SiH(NMe2)3 adsorbed on chlorinated monoclinic HfO2(-111), with 2.3 terminal Cl and 6.9 bridging Cl per nm², 0.76 intact molecules per nm² by r2SCAN+rVV10 → shortest nonbonded H···Hf distance between adsorbate H and surface Hf 3.29 Å, largest Si-N bond length change upon adsorption -0.010 Å